Calculated properties

Compound  Symmetry  Case  Theory  Remark  Result
La3YAs4  Cmmm  -  MACE-MPA-0 (machine-learned potential)  -  formation energy -1.56 eV per atom
ScAuO2  R-3m  -  rev-vdW-DF2  doubtful: it includes the strain energy of another functional's geometry  formation energy -2.39 eV per atom
MgZnO2  P-3m1  -  PET-OMat-S (machine-learned potential)  -  lattice thermal conductivity (κxx + κyy + κzz)/3 at 300 K 5.272 W/m·K; κL (⊥ c, 300 K) 5.830 W/m·K; lattice thermal conductivity κL along c at 300 K 4.155 W/m·K; average κL at 300 K (isotopically pure) 5.354 W/m·K
half-Heusler HfIrAs  -  -  PET-OMat-S (machine-learned potential)  -  lowest optical phonon frequency at Γ (imaginary shown as negative) 162.6 cm⁻¹
Ca3Zn2Ga  P4/mmm  -  rev-vdW-DF2  -  formation energy -0.37 eV per atom
tin ditelluride  Fdd2  -  DFT (LDA)  -  cell volume per atom 39.2 Å^3/atom
Ca2ZnTe3  P6322  -  hybrid DFT (HSE06)  -  cell volume per atom 30.0 Å^3/atom
BiAlSb2S6  R3m  -  DFT (LDA)  doubtful: the gap is so narrow that the bands may be inverted  CBM effective mass 0.24 m_e
NaHf2N3  P-3m1  +1% biaxial strain in the (0001) plane, other dimensions held  vdW-DF3-opt2  -  E_strain 3.451 meV per atom; mean in-plane normal stress in the tension-positive convention 4.694 GPa
BaSrAuAs  F-43m  -  DFT (PBEsol)  -  CBM effective mass 0.12 m_e
Na2LiInCl6  R3  -  r2SCAN+D3(BJ)-ATM  doubtful  hole effective mass mh* harmonically averaged over directions 4.185 m_e
La2GaAl2Ge  P-6m2  +0.5% biaxial strain in the (0001) plane  SevenNet-0 (machine-learned potential)  -  cell volume per atom 24.3 Å^3/atom